First-principles data

TiVCoAl in F-43m
functional: LDA
net magnetic moment: 0.75 μB/atom

CdAl4Sb4S in Cm
functional: HSE06
theoretical widest gap near the Fermi level: 1.344 eV
theoretical gap between filled and empty levels: 1.344 eV

Ba2AuTe2F2 in P-4m2, neutral F vacancy (site 2 of 2), 28-atom cell
functional: PBEsol
density of states within about 0.4 eV of the Fermi level: 0.406 states/eV per atom

Rh2NiInB in P4/mmm
functional: PET-OMat-S (machine-learned potential)
shear modulus (Hill average): 76.94 GPa
Young's modulus (Hill average): 202.0 GPa
elastic constant C11: 344.4 GPa
elastic constant C12: 111.3 GPa
elastic constant C13: 102.0 GPa
elastic constant C33: 303.0 GPa

TaWCo9Cu in R3m, point defect Zr_{Ta}, 1-in-4 replacement
functional: PBEsol
substitution energy: 0.30 eV

BaYPt2 in P4/mmm, (110) surface, 7.5 Å film
functional: PBEsol
work function: 2.73 eV

La2RhSe in R-3m, (11-20) surface, 4.1 Å film
functional: AM05
work function: 2.48 eV

HfNi2Si2 in P4/nmm
functional: HSE06
density of states within about 0.4 eV of the Fermi level: 0.332 states/eV per atom

InAsO4 in I4_1/amd
functional: PBEsol
elastic constant C13: 115.7 GPa
elastic constant C33: 350.9 GPa
elastic constant C44: 60.25 GPa
Poisson's ratio (Hill average): 0.326
longitudinal speed of sound in a polycrystal: 6.117 km/s
transverse speed of sound in a polycrystal: 3.109 km/s

ScTi7Ni4 in Imma, intermediate defect pair
functional: HISS
remark: doubtful: it includes the strain energy of another functional's geometry
interaction energy of the pair (negative for attraction): -0.093 eV

Ni5Si2(0 1 0) surface in Cccm, 11.0 Å thick layer
functional: r²SCAN
mean distance to the nearest neighbour: 2.243 Å
distance between the film's outermost nuclei: 10.28 Å
shortest distance between two atoms: 2.204 Å

Ba2GaSe(0 0 1) surface in Cmcm, 9.1 Å thick layer
functional: PBEsol
work function: 2.22 eV